1. vacuum-separated ZrO2 (111) slab containing 3 cation planes and constructed from the non-centrosymmetric orthorhombic structure (space group Pca2_1), polar axis c, 1×2 cell, with 1 × (O²⁻ added on the positive face and O²⁻ taken off on the negative face) per 92 Å² cell: r²SCAN+rVV10 (remark: not checked against measurements) in-plane surface stress τ in the direction of the 7.17 Å cell vector (positive in tension) 3.88 N/m, in-plane surface stress normal to the 7.17 Å lattice vector (positive = tensile) 3.32 N/m, magnitude of the surface shear stress along the 7.17 Å cell edge 0.62 N/m